With RPBE//rev-vdW-DF2, we obtain for the reaction Ru(EtCp)(dmpd)* → Ru(dmpd)* + (EtCp)* on Ru(10-11) (dmpd: 2,4-dimethylpentadienyl) (remark: a lower path, on which other bonds change too, may exist; DFT didn't follow the whole path; the reactant is unbound in this method, so this means little) a barrier height from the adsorbed reactant to the transition state of 0.95 eV.

With rev-vdW-DF2, we obtain for the reaction HF* → F* + H* on Si-terminated PtSi(011) (axes b < a < c) precovered with 5.7 F per nm² (lateral cell area: 1.58 nm²) (remark: this method missed its lab check on clean surfaces' barriers; the surface itself rearranges; the layer rearranges into a lower form than its reference; counts from the reactant's rearranged layer; the top may be too high, as its layer is in a higher form than the reactant's) a barrier height from the adsorbed reactant to the transition state of 1.16 eV.

Calculations on adsorbed Mo(acac)3 → adsorbed Mo(CH3C(O)CC(CH3)O)(acac)2 + adsorbed H on Mo(110) pre-covered by H at 9.1 nm⁻² (1.75 nm² cell, acac: acetylacetonate) with optB88-vdW//rev-vdW-DF2 (remark: the same calculation in rev-vdW-DF2 missed its lab check on clean surfaces' barriers) yield a barrier height from the adsorbed reactant to the transition state of 0.74 eV, a transition-state energy relative to the gas-phase reactant of -4.58 eV and a coverage-induced shift of the transition-state energy from its clean-surface value, both relative to the gas phase of 1.27 eV.

With RPBE//rev-vdW-DF2, we obtain for the dissociation step Mo(NH3)(PF3)4(ad) → Mo(PF3)4(ad) + NH3(ad) on β-Mo2N(001) with mixed Mo/N termination (remark: further bonds break past the saddle) a barrier height from the adsorbed reactant to the transition state of 0.65 eV.

Calculations on the reaction Si2H6* → 2 SiH3* on Co/Si-terminated CoSi(100) precovered with 2.6 acac per nm² (1.56 nm² cell, acac: acetylacetonate) with optB88-vdW//rev-vdW-DF2 (remark: the same calculation in rev-vdW-DF2 missed its lab check on clean surfaces' barriers; the surface itself rearranges; the layer rearranges into a higher form than its reference, and a lower one may exist; it may split as it lands; the barrier may be too high, as the path starts above the reactants' lowest state) yield a barrier height from the adsorbed reactant to the transition state of 1.17 eV.

Calculations on the reaction N2O* → N2* + O* on Pt(111) with RPBE//rev-vdW-DF2 (remark: the reactant is unbound in this method, so this means little) yield a barrier height from the adsorbed reactant to the transition state of 0.75 eV.

Calculations on the reaction CH3NC* → CH3N* + C* on Sc/Si-terminated ScSi(010) (axes c < a < b) with rev-vdW-DF2 (remark: this method missed its lab check) yield a barrier height from the adsorbed reactant to the transition state of 1.23 eV.

Calculations on the elementary step SiH4* ⟶ SiH3* + H* on an Ir(211) surface precovered with hexafluoroacetylacetonate at 1.6 nm⁻² (1.82 nm² cell, hfac: hexafluoroacetylacetonate) with optB88-vdW//rev-vdW-DF2 (remark: the same calculation in rev-vdW-DF2 missed its lab check on clean surfaces' barriers; it may split as it lands; the saddle is mainly another motion than the bond's breaking; a reactant or product has no intact minimum) yield a barrier height from the adsorbed reactant to the transition state of 0.27 eV.

With rev-vdW-DF2, we obtain for the AlCl dissociation step on Al-terminated NiAl(100) (AlCl(a) → Al(a) + Cl(a)) (remark: this method missed its lab check) a barrier height from the adsorbed reactant to the transition state of 0.47 eV and a transition-state energy relative to the gas-phase reactant of -2.17 eV.

Calculations on the reaction Ti(CH3CH(CH2)CH3)CpCl2* → TiCpCl2* + CH3CH(CH2)CH3* on Al-terminated γ-TiAl(110) with RPBE//rev-vdW-DF2 (remark: a lower path, on which other bonds change too, may exist) yield a barrier height from the adsorbed reactant to the transition state of 0.59 eV.

With r2SCAN+rVV10//rev-vdW-DF2, we obtain for the dissociation of adsorbed Rh(CH2CHCH2)(CO)2 into adsorbed Rh(CH2CHCH)(CO)2 and H on H-precovered Rh(111) (9.9 H atoms per nm²) (lateral cell area: 1.01 nm²) (remark: the same calculation in rev-vdW-DF2 missed its lab check on clean surfaces' barriers; the barrier may be too high, as the path starts above the reactants' lowest state; the slab's lower magnetic state isn't used) a barrier height from the adsorbed reactant to the transition state of 1.03 eV, a transition-state energy relative to the gas-phase reactant of -2.49 eV and a coverage-induced shift of the transition-state energy from its clean-surface value, both relative to the gas phase of 0.72 eV.

With RPBE//rev-vdW-DF2, we obtain for the SiClF* → SiCl* + F* elementary reaction on Si-terminated ZrSi2 ((021) facet, axes c < a < b) a barrier height from the adsorbed reactant to the transition state of 0.67 eV.

Calculations on the elementary step SiClF2* → SiClF* + F* at the Co/Si-terminated (110) surface of CoSi2 with optB88-vdW//rev-vdW-DF2 (remark: the same calculation in rev-vdW-DF2 missed its lab check) yield a barrier height from the adsorbed reactant to the transition state of 0.49 eV.

With r2SCAN+rVV10//rev-vdW-DF2, we obtain for the reaction NiCp2* → Ni(cyclo[CCHCHCHCH])(Cp)* + H* on Ni/Si-terminated NiSi(111) precovered with 2.6 N(CH3)2 per nm² (lateral cell area: 1.54 nm²) (remark: the same calculation in rev-vdW-DF2 missed its lab check on clean surfaces' barriers) a barrier height from the adsorbed reactant to the transition state of 0.58 eV and a coverage-induced shift of the transition-state energy from its clean-surface value, both relative to the gas phase of 0.48 eV.

With r2SCAN+rVV10//rev-vdW-DF2, we obtain for the reaction MoI* → Mo* + I* on Mo/Si-terminated tetragonal MoSi2(110) (remark: the same calculation in rev-vdW-DF2 missed its lab check) a barrier height from the adsorbed reactant to the transition state of 0.86 eV.

With RPBE//rev-vdW-DF2, we obtain for the reaction Cu(P(CH3)3)(acac)* → Cu(P(CH3)3)* + acac* on Al-terminated θ-CuAl2(001) precovered with 5.5 CH3 per nm² (1.83 nm² cell, acac: acetylacetonate) (remark: the surface itself rearranges; the layer rearranges into a higher form than its reference, and a lower one may exist; it may split as it lands; only an estimate, as no saddle converged; the reactant is unbound in this method, so this means little) a barrier height from the adsorbed reactant to the transition state of 0.14 eV.